r2SCAN gives the phosphorus interstitial in NbAl3 (I4/mmm, tetragonal) (1 bar P2 atmosphere, in the absence of compound formation) (remark: not checked against measurements) a log10 of the phosphorus solubility (atoms per host atom) at 100 °C of -48.1, a log10 of the phosphorus solubility (atoms per host atom) at 400 °C of -28.7 and a log10 of the phosphorus solubility (atoms per host atom) at 800 °C of -19.6.
r2SCAN predicts that the complex formed by an aluminum dopant on an yttrium site and a silicon dopant on an yttrium site in bixbyite Y2O3 (charge +1, C1 symmetry, atom: the defect's Al, with 5 O as neighbours) has a maximum eigenvalue of the atom's 3×3 on-site Hessian block (all other atoms frozen) of 19.9 eV/Å², an on-site IFC (intermediate axis, other atoms fixed) of 16.7 eV/Å² and a self-force constant along the softest principal axis with the rest of the lattice frozen of 9.10 eV/Å².
LAK on r2SCAN geometries gives a Zn atom (neighbours O at 1.95, 1.96 and 1.97 Å; nearest metal Zn at 2.79 Å; 2.14 Å from the defect) at an O vacancy with one H 3.8 Å away (charge 0; as H on metal; the missing O was bonded to 1 In and 2 Zn; the metals nearest to the vacant site are Zn at 1.8 Å, In at 1.9 Å, Zn at 2.1 Å, Zn at 2.5 Å and Zn at 3.2 Å) in underdense amorphous InGaZnO4 of density 5.24 g/cm³ (remark: not checked against measurements; a learned potential made the glass; the isotropic part lacks core polarization; this form is never the stable one in HSE06) an isotropic value of the ⁶⁷Zn hyperfine A tensor of 22.0 MHz, a ⁶⁷Zn HFC tensor principal value of least magnitude of 15.9 MHz, an intermediate-magnitude principal value of the ⁶⁷Zn hyperfine tensor of 18.8 MHz and a ⁶⁷Zn hyperfine principal value (largest in magnitude) of 31.4 MHz.
HSE06-D3(BJ)//r2SCAN+rVV10 with a ωB97M-V cluster correction gives the etch step (*O)3SiF + HCl(g) + NH3(g) → (*O)2SiClF + *OH + NH3(g) (HCl breaking the Si-O back bond, with NH3 as the proton's relay) on a-SiO2 with 4.1 surface OH sites per nm² (attack on the 1.63 Å bond of the Si with pre-reaction bonds to F (1.58 Å) and O (1.60, 1.61, 1.63 Å), in a cell of 1.45 nm²) (remark: r2SCAN+rVV10 missed its lab check on barriers; a higher saddle may lie on the way; one patch of a glass that a learned potential made; one site of one small amorphous model; the reference surface relaxed to a lower form; the saddle covers only a later part of the step; the surface is metastable, as it has a lower form) a transition-state energy relative to the separated reactants of -0.03 eV.